First-principles data

wurtzite zinc telluride, (11-20) surface plane, 10.7 Å film
functional: PBEsol
average nearest-neighbor distance: 2.591 Å
film thickness (nucleus to nucleus): 8.923 Å
shortest interatomic distance: 2.558 Å

ScCoTe in No. 216, (110) surface plane, 4.3 Å film
functional: PBE
average nearest-neighbor distance: 2.366 Å
film thickness (nucleus to nucleus): 2.466 Å
shortest interatomic distance: 2.255 Å